Within HSE06, O-deficient site (V_O) with added S close to the a-HfO₂/a-In₃GaZn₂O₈ interface (0.1 Å into the a-HfO₂ from interface 1) (remark: one site in one model; a lower state of another sort isn't counted; a lower structure may be missing; includes a wider rearrangement of the stack; not checked against measurements) is found to have a passivation reaction energy with bulk orthorhombic S₈ as atom reservoir (exothermic if negative), Fermi level at midgap of amorphous In₃GaZn₂O₈ of 0.15 eV and a reaction energy of defect + H₂S → passivated defect + H₂ (negative if exothermic), Fermi level at mid-gap of amorphous In₃GaZn₂O₈ of 0.57 eV.
O-deficient site (V_O) with added S close to the a-SiO₂/a-InGaZnO₄ interface (0.3 Å into the a-SiO₂ from interface 1) was studied in HSE06 (remark: one site in one model; a nearby site is lower; a lower state of another sort isn't counted; includes a wider rearrangement of the stack; its depth differs with its charge; not checked against measurements), where its passivation reaction energy with bulk orthorhombic S₈ as atom reservoir (exothermic if negative), Fermi level at midgap of amorphous InGaZnO₄ equals 0.81 eV and its reaction energy of defect + H₂S → passivated defect + H₂ (negative if exothermic), Fermi level at mid-gap of amorphous InGaZnO₄ equals 1.24 eV.
O-deficient site (V_O) with added S close to the a-HfO₂/a-InGaZn₄O₇ interface (0.6 Å into the a-InGaZn₄O₇ from interface 1) was studied in HISS (remark: one site in one model; a nearby site is lower; a lower state of another sort isn't counted; includes a wider rearrangement of the stack; a lower structure may be missing; the passivant doesn't stay bonded at the defect; an unsure charge correction; not checked against measurements), where its passivation reaction energy with bulk orthorhombic S₈ as atom reservoir (exothermic if negative), Fermi level at midgap of amorphous InGaZn₄O₇ equals -2.99 eV and its reaction energy of defect + H₂S → passivated defect + H₂ (negative if exothermic), Fermi level at mid-gap of amorphous InGaZn₄O₇ equals -2.49 eV.